DFT results

| Crystal | Space group | System | Functional | Remark | Result |
|---|---|---|---|---|---|
| Nb2Zn3Ga | R-3m | scandium on the niobium site, substituted fraction x = 1/8 | hybrid DFT (HSE06) | - | density of states N(E) averaged over approximately EF ± 0.4 eV 0.371 states/eV per atom |
| SrY2S3 | P-3m1 | Se substituting for S (next to 6 Y), 1 in 12 | DFT (r2SCAN) | - | density of states N(E) averaged over approximately EF ± 0.4 eV 0.312 states/eV per atom |
| stibnite Sb2S3 | Pnma | Ge substituting for Sb (3-fold site), 1 in 16 | r²SCAN+D3(BJ) | - | substitutional energy 0.81 eV |
| ThCr2Si2-type Ba-122 | - | (101) surface, 7.5 Å thick | MACE-MPA-0 (machine-learned potential) | - | γ_surf 0.87 J m-2 |
| Fr4TlF5 | I4 | oxygen on the fluorine site (5-fold site), substituted fraction x = 1/15 | hybrid DFT (HSE06) | - | calculated widest gap in the density of states around EF 2.821 eV; calculated E_LUMO − E_HOMO 2.531 eV; total magnetic moment per cell 1 μB; maximum spin magnetic moment on a single atom 0.606 μB |
| Li3LaAs2 | - | (10-10) thin film, roughly 11 angstroms thick | hybrid DFT (HSE06) | - | calculated lowest direct band-gap energy E_dir 0.899 eV |
| akimotoite (magnesium metasilicate) | - | indium on the silicon site, substituted fraction x = 1/8 | hybrid DFT (HSE06) | doubtful: it includes the strain energy of another functional's geometry | substitutional energy 7.80 eV |
| In3Ga2P5 | Imm2 | - | DFT (LDA) | - | hole eff. mass (directional harmonic avg.) 0.133 m0 |
| silver thioarsenate | Pmn2_1 | (100) surface, 3.9 Å thick | DFT-PBEsol | - | γ_surf 0.44 J m-2 |
| Sc6PtSe2 | P-62m | (10-10) surface, 19.4 Å thick | optB88-vdW | - | vacuum work function 3.36 eV |
| ZrTiNi2InSb | Fdd2 | - | r²SCAN+rVV10 | doubtful | conduction-band effective mass 0.63 m0 |
| BaSi4O9 | P-6c2 | Nb substituting for Si (6-fold site), 1 in 8 | PBEsol+U | - | total magnetic moment per cell 0.996 μB; maximum spin magnetic moment on a single atom 0.801 μB |